Crystal	Symmetry	System	Theory	Result
monoclinic Ba$_3$Cd$_2$Sb$_4$	C2/m, no. 12	-	DFT (r2SCAN)	density 5.83 g/cm³; cohesive energy 3.02 eV/atom; states at Fermi level 0.113 per eV per atom
cubic RhAsS	P2$_1$3, no. 198	-	r2SCAN+rVV10	bulk modulus 161 GPa
Al8As7P	F-43m	-	hybrid DFT (HSE06)	computed band gap 2.02 eV
scheelite-type silver(I) perrhenate	-	-	a fit to the RPA's screening (on r2SCAN's bands)	inverse range of the screening 1.39 Å⁻¹
monoclinic Cu$_2$HgSiTe$_3$Se	Cm, no. 8	-	r2SCAN+rVV10	lattice thermal conductivity along a at 300 K by the Boltzmann equation in r2SCAN 1.95 W/(m K); lattice thermal conductivity along b at 300 K by the Boltzmann equation in r2SCAN 1.98 W/(m K); lattice thermal conductivity along c at 300 K by the Boltzmann equation in r2SCAN 1.77 W/(m K); free path beyond which half of the heat is carried at 300 K by the Boltzmann equation in r2SCAN 91.3 nm; mean lattice thermal conductivity with one isotope of each element at 300 K by the Boltzmann equation in r2SCAN 1.87 W/(m K); share of the heat-carrying phonons' scattering that is by four-phonon collisions at 300 K by the Boltzmann equation in r2SCAN 21.0 %
C15 ScNi$_2$	-	(2 1 1) surface, spin polarisation off	DFT (r2SCAN)	surface energy 2.10 J/m2
trigonal ZrTeS	P$\bar{3}$m1, no. 164	-	rev-vdW-DF2	net magnetic moment 0.00 μB/atom
orthorhombic Ti$_4$CN$_2$	Cmcm, no. 63	-	DFT (r2SCAN)	shear modulus 155 GPa; Young's modulus 384 GPa
monoclinic Li$_2$NiO$_3$	C2/m, no. 12	-	r2SCAN+U	net magnetic moment 0.00 μB/atom
monoclinic Sb$_4$As$_2$Se$_3$	C2/m, no. 12	-	r2SCAN+rVV10	bulk modulus 33 GPa
monoclinic Li$_2$PdO$_3$	C2/m, no. 12	temperature: 300, grain: 20, mass of: Li, mass: 1.0	Boltzmann equation in r2SCAN, with Li's mass set to 1	mean lattice thermal conductivity at 300 K by the Boltzmann equation in r2SCAN, with one element's mass changed 16.42 W/(m K); lattice thermal conductivity in its best direction at 300 K by the Boltzmann equation in r2SCAN, with one element's mass changed 21.10 W/(m K); lattice thermal conductivity in its worst direction at 300 K by the Boltzmann equation in r2SCAN, with one element's mass changed 9.25 W/(m K); ratio of the best direction's lattice thermal conductivity to the worst's at 300 K by the Boltzmann equation in r2SCAN, with one element's mass changed 2.28; mean lattice thermal conductivity with one isotope of each element at 300 K by the Boltzmann equation in r2SCAN, with one element's mass changed 16.84 W/(m K); mean width of the phonons, as a share of their frequency, at 300 K by the Boltzmann equation in r2SCAN, with one element's mass changed 2.60 %
trigonal SrMg$_2$Sb$_2$	P$\bar{3}$m1, no. 164	temperature: 300, grain: 2	r2SCAN+rVV10	lattice thermal conductivity along c at 300 K by the Boltzmann equation in r2SCAN 7.78 W/(m K)
pyroxene NaGe$_2$VO$_6$	-	-	DFT (r2SCAN)	bulk modulus 98 GPa
rhombohedral Ni$_6$O$_7$	R$\bar{3}$, no. 148	-	DFT (r2SCAN)	density 6.34 g/cm³; energy above competing phases 67 meV/atom; cohesive energy 4.76 eV/atom; states at Fermi level 0.07 per eV per atom
monoclinic Ag$_2$BeGeO$_4$	Pc, no. 7	-	DFT (r2SCAN)	formation energy -1.47 eV/atom
tetragonal Nb$_4$CrSi$_3$	I4/mcm, no. 140	-	DFT (r2SCAN)	spin polarisation of the current, negative for the minority spin 0.00 %; lowest plasma frequency of any direction 1.86 eV; highest plasma frequency of any direction 1.98 eV; resistivity times mean free path 33.6 10⁻¹⁶ Ω m²; resistivity times mean free path, along the best axis 33.2 10⁻¹⁶ Ω m²; resistivity times mean free path, along the worst axis 34.5 10⁻¹⁶ Ω m²